Simulation summary

| formula | symmetry | system | functional | remark | formation energy per atom [eV atom⁻¹] |
|---|---|---|---|---|---|
| Mn₂PI | P3m1, #156 | - | r2SCAN | doubtful: it includes the strain energy of another functional's geometry | -0.4 |
| TiMoN₂ | P4/mmm, #123 | - | RPBE | doubtful: it includes the strain energy of another functional's geometry | -0.9 |
| Li₂TaNbO₆ | R3, #146 | - | PBEsol | - | -2.7 |
| MgHg₂SeTe₂ | P3m1, #156 | - | PET-MAD-S 1.6 (machine-learned potential) | - | -0.5 |
| In₂TaNb₃Ge₄Sb₂ | I4mm, #107 | - | r2SCAN+rVV10 | doubtful: it includes the strain energy of another functional's geometry | -0.2 |
| NbMoSe₂Te₂ | - | free-standing 2D crystal | PBE | - | -0.5 |
| HfZrGe₂O₈ | P4̄m2, #115 | - | MACE-MPA-0 (machine-learned potential) | - | -2.6 |
| GeBiSbS₄ | I4̄m2, #119 | - | MACE-MPA-0 (machine-learned potential) | - | -0.2 |